1. clean (110) surface of In0.5Ga0.5As, intact adsorbed H2S, coverage 0.69 per nm²: r2SCAN on r2SCAN+rVV10 geometries (remark: the alloy is an ordered stand-in) vacuum level (VL) shift due to the adsorbate, referenced to the adsorbate-free surface -0.15 eV
2. α-cristobalite SiO2(101) with 4.9 single silanols per nm², adsorbed product of the step O-ZnMe* + H → O-Zn(CH2)* + H2 (earlier: ZnMe2 binds at O-H and loses Me as CH4), coverage 0.61 per nm²: r2SCAN on r2SCAN+rVV10 geometries (remark: the product may have lower forms) vacuum level (VL) shift due to the adsorbate, referenced to the adsorbate-free surface -0.16 eV
3. AlN(0001) surface with three F atoms per four surface Al atoms, intact adsorbed MoO2Cl2, coverage 1.00 per nm²: r2SCAN on r2SCAN+rVV10 geometries (remark: the slab has an unscreened polarization field; a bond of the surface opens) vacuum level (VL) shift due to the adsorbate, referenced to the adsorbate-free surface -0.01 eV
4. bare monoclinic ZrO2(-111), intact adsorbed Si2H6, coverage 0.75 per nm²: r2SCAN on r2SCAN+rVV10 geometries (remark: at best metastable, as a reacted form is lower) vacuum level (VL) shift due to the adsorbate, referenced to the adsorbate-free surface 0.28 eV
5. clean β-Si3N4(0001) surface, reacted hexafluorobutadiene (split into C2F3 (on N and Si), C2F2 (on N and Si) and F (on Si)), coverage 0.67 per nm²: r2SCAN on r2SCAN+rVV10 geometries (remark: the surface is metastable, as it has a lower form; other products may be lower) vacuum level (VL) shift due to the adsorbate, referenced to the adsorbate-free surface 0.44 eV
6. aminated m-HfO2(001) (3.8 μ-NH2 nm⁻², 3.8 μ-OH nm⁻²), intact adsorbed BCl3, coverage 0.95 per nm²: r2SCAN on r2SCAN+rVV10 geometries (remark: the surface is metastable, as it has a lower form) vacuum level (VL) shift due to the adsorbate, referenced to the adsorbate-free surface 1.16 eV
7. bare (1-102) surface of α-Al2O3, intact adsorbed aniline, coverage 0.82 per nm²: r2SCAN on r2SCAN+rVV10 geometries vacuum level (VL) shift due to the adsorbate, referenced to the adsorbate-free surface -0.77 eV
8. a-Si2N2O terminated by NH2 (1.7 nm⁻²), OH (3.4 nm⁻²) and NH (3.4 nm⁻²), intact adsorbed Hf(NMe2)4, coverage 0.85 per nm²: r2SCAN on r2SCAN+rVV10 geometries (remark: one small patch, and a learned potential made the glass; the surface is metastable, as it has a lower form) vacuum level (VL) shift due to the adsorbate, referenced to the adsorbate-free surface -0.36 eV